Calculated properties

| Crystal | Symmetry | Method | Result | experiment |
|---|---|---|---|---|
| KS (dipotassium disulfide) | P-6m2 | r²SCAN | density 1.928 g/cm³; mean distance to the nearest neighbour 2.688 Å; lattice constant a 5.022 Å; lattice constant c 5.612 Å; mean distance from the K site to its 6 nearest neighbours 3.235 Å | KS (P-62m): density = 1.97 g/cm³ |
| Na₂La₂SeS₃ | Cm | r²SCAN | density 3.937 g/cm³; mean distance to the nearest neighbour 2.933 Å; lattice constant a 13.61 Å; lattice constant b 4.260 Å; lattice constant c 7.382 Å; β of the conventional cell 100.4 ° | - |